Calculated properties

InAlS<sub>3</sub> (space group C2/m, No. 12)
functional: MACE-MPA-0+D3(BJ) (machine-learned potential)
lowest zone-center optical phonon frequency (negative if imaginary): 50.10 cm-1

MoZn<sub>3</sub> (space group P4/mmm, No. 123)
functional: LDA
lowest zone-center optical phonon frequency (negative if imaginary): 95.75 cm-1

MgCd2S3 (space group P-3m1), -0.5% biaxial strain in the (0001) plane
functional: PBEsol
lowest zone-center optical phonon frequency (negative if imaginary): 79.29 cm-1
Tr(κ<sub>L</sub>)/3 at 300 K: 2.300 W/(m K)
in-plane (⊥ c) lattice thermal conductivity at 300 K: 2.370 W/(m K)
lattice contribution to the c-axis thermal conductivity at 300 K: 2.160 W/(m K)
average κ<sub>L</sub> at 300 K (isotopically pure): 2.309 W/(m K)

CdGePAs (space group I2<sub>1</sub>2<sub>1</sub>2<sub>1</sub>, No. 24)
functional: PBEsol
lowest zone-center optical phonon frequency (negative if imaginary): 48.94 cm-1
Tr(κ<sub>L</sub>)/3 at 300 K: 8.153 W/(m K)
average κ<sub>L</sub> at 300 K (isotopically pure): 8.319 W/(m K)